DFT results

At the r2SCAN+rVV10 level, a free-standing (100) film of 8 cation layers cut from rock salt (Fm-3m) MgO (2×2 cell, with 1 NH3 taken up on each face per 35 Å² cell) (remark: not checked against measurements) shows a surface stress along the cell's 5.92 Å edge (positive if tensile) of 3.05 N/m, a surface stress perpendicular to the cell's 5.92 Å edge (positive if tensile) of 3.05 N/m and a magnitude of the shear surface stress along the cell's 5.92 Å edge of 0.03 N/m.